First-principles data

Q: What does HSE06 give for AgMg2AlS4 (No. 31) (temperature: 300)?
A: The lattice contribution to the thermal conductivity at 300 K, maximum over all directions (Boltzmann transport, HSE06) is 3.14 W/m-K, the directionally averaged lattice thermal conductivity κL of the isotopically pure crystal at 300 K from the HSE06 phonon BTE is 3.01 W/m-K, the 4ph share of the total scattering rate of heat-carrying phonons at 300 K (HSE06 phonon BTE) is 18.1 %, the phonon MFP at 50% of cumulative κL at 300 K from the HSE06 Boltzmann transport equation is 108.9 nm, the κ_lat (a axis, 300 K, HSE06 BTE) is 3.13 W/m-K and the lattice thermal conductivity along the b axis at 300 K from the Boltzmann transport equation with HSE06 is 2.67 W/m-K.

Task: estimate the r²SCAN result for Ce2Pt3Al5 (No. 36).
Answer: theoretical band gap 0.0 eV